1. SrNiH₆ (R3̄m, no. 166), (112̄0) face, 7.0 Å film: hybrid DFT (HSE06) electron affinity χ 3.1 eV
2. Ag₂HgSiSe₃Te (Cm, no. 8), (010) face, 8.3 Å film: vdW-DF2 electron affinity χ 4.5 eV
3. lithium hexafluoroantimonate(V) (R3̄, no. 148), (101̄0) face, 4.5 Å film: r2SCAN+D3(BJ)-ATM+SOC electron affinity χ 6.4 eV
4. Na₂ThF₆ (P3̄1m, no. 162), (112̄0) face, 11.3 Å film: DFT (r2SCAN) electron affinity χ 1.6 eV
5. WMoSSe₃ (Pm, no. 6), atomically thin sheet, 2 layers: HSE06@PBE (remark: doubtful) electron affinity χ 4.0 eV
6. ZnAlAsSe (R3m, no. 160), (112̄0) face, 4.0 Å film: HSE12s electron affinity χ 3.1 eV
7. SrBeAsH (P3m1, no. 156), (112̄0) face, 7.9 Å film: DFT (LDA) electron affinity χ 3.1 eV
8. Ba₂CuGe₂O₇ (P4̄2₁m, no. 113), (100) face, 12.7 Å film: DFT (r2SCAN) electron affinity χ 3.8 eV
9. TlAuI₆ (C2/m, no. 12), (100) face, 14.4 Å film: DFT-PBEsol electron affinity χ 5.3 eV
10. thallium metaphosphate (P2₁/c, no. 14), (001) face, 12.1 Å film: hybrid DFT (HSE06) electron affinity χ 2.2 eV
11. Fr₂Se, slab model of the (110) surface, about 15 Å thick, with K for the outermost Fr: TM electron affinity χ 2.4 eV
12. VPt₃S₂Se₆ (Pm, no. 6), atomically thin sheet, 1 layer: HSE06+D3(BJ) electron affinity χ 5.0 eV
13. SrO2 (C2/c), (010) surface, 7.6 Å film: hybrid DFT (HSE06) electron affinity χ 1.1 eV
14. Sn₂PtS₅Se, V_Sn[0] center (next to 5 S and 1 Se) in a sheet, 27-atom cell: DFT-PBEsol (remark: doubtful) electron affinity χ 5.6 eV
15. RaSrCdSb2 (Cmc21), (010) surface, 9.4 Å film: DFT (r2SCAN) electron affinity χ 1.8 eV
16. SrAgBi (P6₃mc, no. 186), (112̄0) face, 7.3 Å film: HISS electron affinity χ 3.6 eV